gaseous SeMe(NCO), name: (isocyanato)(methyl)selenium by ωB97M-V//ωB97X-D3(BJ) → Se 4p character of the excess-electron orbital in the relaxed anion 49 %, N 2p character of the excess-electron orbital in the relaxed anion 27 %, O 2p character of the excess-electron orbital in the relaxed anion 14 %, C 2p character of the excess-electron orbital in the relaxed anion 6 %, r_rms (added-electron orbital, anion at its optimized geometry) 2.1 Å